Calculated properties

With DFT-r2SCAN, we obtain for Mo15N16 (Cm) a nearest neighbours (Mo–N) of 2.07 Å.